{"compound": "K₂O₆SbTa", "space_group": "Fm3̄m", "method": "AM05", "electron band mass [mₑ]": 0.34}
{"compound": "rutile TiO2", "space_group": "P42/mnm", "system": "+1.2% biaxial strain in the (110) plane", "experiment": "unstrained TiO2 (anatase, I41/amd): electron mass 1 m_e (approximate)", "method": "DFT (PBEsol)", "remark": "doubtful", "electron band mass [mₑ]": 0.88}
{"compound": "Ag2TaNbO6", "space_group": "R-3", "method": "DFT (PBEsol)", "electron band mass [mₑ]": 0.45}
{"compound": "CdH₂O₂", "system": "ultrathin sheet", "method": "r2SCAN meta-GGA", "electron band mass [mₑ]": 0.45}
{"compound": "calcium sulphate (CaSO₄)", "space_group": "F4̄3m", "system": "+1% [111] uniaxial strain", "method": "RPBE", "electron band mass [mₑ]": 0.70}
{"compound": "elemental selenium (Se)", "space_group": "P3₁21", "method": "DFT (PBE)", "electron band mass [mₑ]": 0.09}
{"compound": "InO₈Si₂Ta", "space_group": "I4̄m2", "system": "fixed BiSi₂TaO₈ cell", "method": "DFT (PBE)", "electron band mass [mₑ]": 1.63}
{"compound": "Cu₂GaInO₄", "space_group": "P3̄m1", "method": "r2SCAN meta-GGA", "electron band mass [mₑ]": 0.48}